compound & system & theory & mean internuclear distance r of the bonds taking part in the stretch [Å] \\
\hline
α-cristobalite SiO₂(101) surface with 4.9 single silanol groups per nm² & band of the O-H stretch of weakly hydrogen-bonded OH bonded to Si (one mode per cell) at the reacting site before the step O-Hf(C5H5)(NMe2)(OH)* + H2O → O-Hf(C5H5)(OH)2* + HNMe2 (earlier: HfCp(NMe2)3 binds at O-H and loses NMe2 as HNMe2, then H2O replaces the grafted group's NMe2 with OH, releasing HNMe2), 1.6 nm² cell & rev-vdW-DF2 & 0.981 \\